DFT results

transition-state theory with Eckart tunneling on ωB97M-V//ωB97X-D3(BJ) run on gas-phase formation of InClF2 and SiCl3F from InF3 and SiCl4 via ligand exchange (remark: not checked against measurements; part of the path wasn't followed, so the barrier may be higher; overstated, as the saddle lies below the reactants) finished: log10 k_HPL at 100 °C (k in cm³/molecule/s) = -11.0, log10 k_HPL at 200 °C (k in cm³/molecule/s) = -11.7, log10 k_HPL at 300 °C (k in cm³/molecule/s) = -12.1, log10 k_HPL at 400 °C (k in cm³/molecule/s) = -12.4
transition-state theory with Eckart tunneling on PW6B95-D3(BJ)//ωB97X-D3(BJ) run on gas-phase silylation Sc(Me-amd)Cp2 + Si2H6 → Sc(SiH3)Cp2 + SiH3N(C(CH3)(NCH3))(CH3), Me-amd: N,N'-dimethylacetamidinate (remark: not checked against measurements; part of the path wasn't followed, so the barrier may be higher) finished: log10 k_HPL at 100 °C (k in cm³/molecule/s) = -27.3, log10 k_HPL at 200 °C (k in cm³/molecule/s) = -25.0, log10 k_HPL at 300 °C (k in cm³/molecule/s) = -23.6, log10 k_HPL at 400 °C (k in cm³/molecule/s) = -22.6
transition-state theory with Eckart tunneling on PW6B95-D3(BJ)//ωB97X-D3(BJ) run on the gas-phase protolysis Al(CH3)2Cl + PH3 → Al(CH3)(PH2)Cl + CH4 (remark: the same calculation in ωB97M-V missed its lab check on rates) finished: log10 k_HPL at 100 °C (k in cm³/molecule/s) = -26.4, log10 k_HPL at 200 °C (k in cm³/molecule/s) = -23.7, log10 k_HPL at 300 °C (k in cm³/molecule/s) = -21.9, log10 k_HPL at 400 °C (k in cm³/molecule/s) = -20.6
transition-state theory with Eckart tunneling on PBE0-D3(BJ)//ωB97X-D3(BJ) run on gas-phase oxygen transfer NbCp(CO)3 + N2O → NbOCp(CO)3 + N2 (remark: the same calculation in ωB97M-V missed its lab check on rates; overstated, as the saddle lies below the reactants; a far lower saddle may exist) finished: log10 k_HPL at 100 °C (k in cm³/molecule/s) = -14.3, log10 k_HPL at 200 °C (k in cm³/molecule/s) = -14.1, log10 k_HPL at 300 °C (k in cm³/molecule/s) = -13.9, log10 k_HPL at 400 °C (k in cm³/molecule/s) = -13.8
transition-state theory with Eckart tunneling on r2SCAN-D4//ωB97X-D3(BJ) run on homogeneous gas-phase protolytic reaction between Mo(OH)Cl4 and H2O producing Mo(OH)2Cl3 and HCl (remark: the same calculation in ωB97M-V missed its lab check on rates) finished: log10 k_HPL at 100 °C (k in cm³/molecule/s) = -14.0, log10 k_HPL at 200 °C (k in cm³/molecule/s) = -14.0, log10 k_HPL at 300 °C (k in cm³/molecule/s) = -13.9, log10 k_HPL at 400 °C (k in cm³/molecule/s) = -13.8
transition-state theory with Eckart tunneling on r2SCAN-D4//ωB97X-D3(BJ) run on homogeneous gas-phase protolytic reaction between SiCl(CH3)3 and CH3SH producing SiCl(CH3)2(SCH3) and CH4 (remark: the same calculation in ωB97M-V missed its lab check on rates) finished: log10 k_HPL at 100 °C (k in cm³/molecule/s) = -41.8, log10 k_HPL at 200 °C (k in cm³/molecule/s) = -36.1, log10 k_HPL at 300 °C (k in cm³/molecule/s) = -32.3, log10 k_HPL at 400 °C (k in cm³/molecule/s) = -29.6
transition-state theory with Eckart tunneling on ωB97M-V//ωB97X-D3(BJ) run on gas-phase insertion Si(CH3)3(N(CH3)2) + GeH2 → CH3GeH2Si(CH3)2N(CH3)CH3 (remark: this method missed its lab check on rates; may be far slower at low pressure) finished: log10 k_HPL at 100 °C (k in cm³/molecule/s) = -23.8, log10 k_HPL at 200 °C (k in cm³/molecule/s) = -22.0, log10 k_HPL at 300 °C (k in cm³/molecule/s) = -20.8, log10 k_HPL at 400 °C (k in cm³/molecule/s) = -19.9
transition-state theory with Eckart tunneling on r2SCAN-D4//ωB97X-D3(BJ) run on oxidative addition reaction Rh(CH2CHCH2)(CO)2 + HF → RhH(CH2CHCH2)F(CO)2 in the gas phase (remark: the same calculation in ωB97M-V missed its lab check on rates; may be far slower at low pressure) finished: log10 k_HPL at 100 °C (k in cm³/molecule/s) = -30.0, log10 k_HPL at 200 °C (k in cm³/molecule/s) = -26.4, log10 k_HPL at 300 °C (k in cm³/molecule/s) = -24.0, log10 k_HPL at 400 °C (k in cm³/molecule/s) = -22.3
transition-state theory with Eckart tunneling on PBE0-D3(BJ)//ωB97X-D3(BJ) run on gas-phase abstraction reaction of Ga(C2H5)3 with CH3 to give Ga(CH3CH)(C2H5)2 and CH4 finished: log10 k_HPL at 100 °C (k in cm³/molecule/s) = -15.3, log10 k_HPL at 200 °C (k in cm³/molecule/s) = -14.8, log10 k_HPL at 300 °C (k in cm³/molecule/s) = -14.4, log10 k_HPL at 400 °C (k in cm³/molecule/s) = -14.0
transition-state theory with Eckart tunneling on PW6B95-D3(BJ)//ωB97X-D3(BJ) run on homogeneous gas-phase protolytic reaction between TaCl5 and CH3SH producing Ta(CH3S)Cl4 and HCl (remark: the same calculation in ωB97M-V missed its lab check on rates) finished: log10 k_HPL at 100 °C (k in cm³/molecule/s) = -17.1, log10 k_HPL at 200 °C (k in cm³/molecule/s) = -16.5, log10 k_HPL at 300 °C (k in cm³/molecule/s) = -16.0, log10 k_HPL at 400 °C (k in cm³/molecule/s) = -15.7
transition-state theory with Eckart tunneling on PW6B95-D3(BJ)//ωB97X-D3(BJ) run on gas-phase protolysis Rh(MeCp)(chd) + HI → Rh(chd)I + MeCpH, MeCpH: 1-methylcyclopentadiene, chd: 1,3-cyclohexadiene (remark: the same calculation in ωB97M-V missed its lab check on rates) finished: log10 k_HPL at 100 °C (k in cm³/molecule/s) = -20.6, log10 k_HPL at 200 °C (k in cm³/molecule/s) = -19.2, log10 k_HPL at 300 °C (k in cm³/molecule/s) = -18.2, log10 k_HPL at 400 °C (k in cm³/molecule/s) = -17.5
transition-state theory with Eckart tunneling on ωB97M-V//ωB97X-D3(BJ) run on the gas-phase protolysis Ta(NH2)2Cl3 + NH3 → Ta(NH2)3Cl2 + HCl (remark: this method missed its lab check on rates) finished: log10 k_HPL at 100 °C (k in cm³/molecule/s) = -19.4, log10 k_HPL at 200 °C (k in cm³/molecule/s) = -18.2, log10 k_HPL at 300 °C (k in cm³/molecule/s) = -17.4, log10 k_HPL at 400 °C (k in cm³/molecule/s) = -16.8